First-principles data

Compound; Space group; Functional; Result
Ti₃Fe₂In; P4/mmm; r²SCAN; "states at the Fermi level per eV per atom of its element (Ti 3d) 0.65; states at the Fermi level per eV per atom of its element (Fe 3d) 0.40; states at the Fermi level per eV per atom of its element (In 5s) 0.013; states at the Fermi level per eV per atom of its element (In 5p) 0.18"
NiPd₅; R32; r²SCAN; "mean Bader basin volume (Ni) 11.4 Å³; mean Bader basin volume (Pd) 15.1 Å³"
CeCu2NpO2S2; P4mm; r²SCAN; "mean Bader basin volume (Ce) 18.1 Å³; mean Bader basin volume (Cu) 12.4 Å³; mean Bader basin volume (Np) 18.9 Å³; mean Bader basin volume (O) 12.0 Å³; mean Bader basin volume (S) 21.8 Å³"
CaLa₃Y₃Se₈; R-3m; r2SCAN+rVV10; "mean Bader basin volume (Ca) 13.4 Å³; mean Bader basin volume (La) 23.1 Å³; mean Bader basin volume (Y) 15.8 Å³; mean Bader basin volume (Se) 34.7 Å³"
Li2CdFeF6; P1; r2SCAN+U; site moments (Fe) 3.44 μB
Ta₂Nb₅Ni₆; R-3m; r²SCAN; "mean Bader charge (Ta) 0.61 e; mean Bader charge (Nb) 0.65 e; mean Bader charge (Ni) -0.75 e"
MgMo₆Te₆; C2/m; HSE; theoretical band gap 0.00 eV
La₃Zn₂Ge₄; C2/m; r²SCAN; "field gradient Vzz (Zn) -3.35 ×10²¹ V/m²; field gradient's asymmetry (Zn) 0.98; quadrupole coupling size (Zn) 9.89 MHz; highest NQR line (Zn) 2.62 MHz"